Computed values

crystal; symmetry; case; method; remark; result
Al₈SiCN₄S₂; Amm2; -; DFT-LDA; -; density of states within about 0.4 eV of the Fermi level 0.125 states/eV per atom
C₉H₉NO₂; P1̄; -1.2% (001) biaxial strain; rVV10; doubtful; hole mass (harmonic mean over directions) 6.807 m_e